Computed values

Formula; Space group; System; Method; Remark; Isotropic ⁶⁹Ga hyperfine coupling a [MHz]; Axial ⁶⁹Ga hyperfine coupling b (A∥ = a + 2b) [MHz]
wurtzite GaN; P63mc; Ga on N's site, charge -1, spin 1/2, about Cs symmetry, nucleus: Ga with 4 N at 1.92 to 1.96 Å, 4.99 Å from the atom with the most spin, mean of 2 alike; r²SCAN on HSE06 geometries; "the isotropic part lacks core polarization; in a test radical the isotropic part was over 25% off the all-electron value"; 39.7; 3.02